DFT results

| Crystal | System | Functional | Remark | Energy relative to the bulk rutile (P42/mnm) phase and free NH3 at 0 K [meV per cation] |
|---|---|---|---|---|
| free-standing rutile (P42/mnm) TiO2(101) slab with 6 cation layers | 2×1 slab model with a 50 Å² cross section, 2 NH3 added to each of its two faces | one-shot HSE06 on r2SCAN+rVV10 orbitals and geometries | not checked against measurements; these methods wrongly put other TiO2 phases below rutile | 98.0 |